Computed values

SiH2Cl2 on hydroxyl-covered wurtzite ZnO(0001), bridging OH density 5.6 nm⁻² (molecular adsorption, coverage 0.92 nm⁻²) was studied in r²SCAN+rVV10 (remark: the slab has an unscreened polarization field; at best metastable, as a reacted form is lower in r2SCAN+rVV10; a bond of the surface opens), where its shortest Cl(adsorbate)-Zn(surface) bond length equals 2.46 Å, its shortest Si(adsorbate)-O(surface) bond length equals 1.72 Å, its length of the shortest O-H···Cl H-bond, measured from the surface H atom to the acceptor equals 2.19 Å, its largest adsorption-induced change in Si-Cl bond length equals 0.245 Å and its largest adsorption-induced change in Si-H bond length equals 0.037 Å.